DFT results

Within HSE06 on r²SCAN geometries, the nearest metal to an H on metal at an O vacancy holding one H (charge +1) in low-density amorphous structure of InGaZnO4 at 4.75 grams per cubic centimetre (remark: such values missed their lab check; a learned potential made the glass) is found to have a size of the quadrupole coupling C_Q of ⁶⁷Zn (mean over 4 sites where that is Zn) of 24.6 MHz, a size of the quadrupole coupling C_Q of ⁶⁷Zn (lowest of 4 sites where that is Zn) of 20.2 MHz, a size of the quadrupole coupling C_Q of ⁶⁷Zn (highest of 4 sites where that is Zn) of 31.4 MHz and a scatter (1σ) of the size of the quadrupole coupling C_Q of ⁶⁷Zn (over 4 sites where that is Zn) of 5.2 MHz.